With DFT (r2SCAN), we obtain for Os substituting for Ti at the I2 intrinsic stacking fault on (0001) in titanium (Ti) [P6$_{3}$/mmc] (remark: this method probably overstates the magnetism) a d$_{min}$(Os–X) at the site nearest the fault plane, X = any neighboring atom of 2.654 Å, an Os nearest-neighbour distance far from the fault plane of 2.586 Å and a defect relaxation volume away from the fault, in the bulk-like region of -4.9 Å^3.